Computed values

Compound & Case & Functional & Remark & Molecular adsorption energy (negative if bound) [eV] \\
\hline
amorphous SiO2 with 4.1 F per nm² & Mo(CO)6 adsorbed, 1.45 nm² cell & ωB97M-V//r2SCAN+rVV10 & not checked against measurements; one patch of a glass that a learned potential made; the slab has a lower form & -0.68 \\
bare (110) face of tungsten & MoO2Cl2 adsorbed on a full inhibitor layer of bis(dimethylamino)dimethylsilane (bound by SiMe2(NMe2)2 → SiC4H12N* + C2H6N*; 1.3 per nm²), less one molecule per cell,, 1.48 nm² cell & rev-vdW-DF2//r2SCAN+rVV10 & not checked against measurements & -4.00 \\
amorphous Si3N4 with 4.3 NH2 and 4.3 NH per nm² & bis(ethylcyclopentadienyl)ruthenium adsorbed on a full inhibitor layer of benzotriazole (bound by benzotriazole + NH2* → C6H4N3* + NH3; 3.4 per nm²), 1.16 nm² cell & r2SCAN+rVV10 & not checked against measurements; one patch of a glass that a learned potential made; the slab has a lower form & -0.71 \\
bare (0001) face of ruthenium & tetrakis(tert-butoxo)hafnium adsorbed on a full inhibitor layer of butylphosphonic acid (bound by BuPO3H2 → PC4H10O3* + ½ H2; 5.7 per nm²), less one molecule per cell,, 1.57 nm² cell & r2SCAN+rVV10 & not checked against measurements; the reference layer relaxed to a lower form & -0.88 \\